Task: estimate the PET-MAD-S 1.6+D3(BJ) (machine-learned potential) result for GaSe2 (P-1).
Answer: volume per atom 25.8 Å3/atom

Task: estimate the r²SCAN+rVV10 result for a substitutional magnesium impurity at the gallium site (next to 1 In and 3 Se) in ordered In₀.₅Ga₀.₅Se (P6̄m2, No. 187) (on 1 of 12 sublattice sites) (remark: doubtful: it includes the strain energy of another functional's geometry).
Answer: substitution energy E_sub -0.26 eV

Task: estimate the HSE06 result for a (311)-oriented Ag surface (Fm3̄m, No. 225) (7.3 Å thin film).
Answer: E_vac − EF 4.05 eV
Experimentally, Ag (fcc, Fm-3m) has a work function of 4.26 eV.

Q: What does r2SCAN give for the (0001) surface of HfGe2 (P6222) (16.3 Å film)?
A: The average nearest-neighbour interatomic distance is 2.741 angstrom, the slab thickness d between the centres of the outermost atoms is 14.04 angstrom and the minimum atomic pair distance r_min is 2.720 angstrom.